First-principles data

At the DFT (PBE) level, MgCr₂O₇ (Pm) shows a volume of 29.6 Å³ per atom.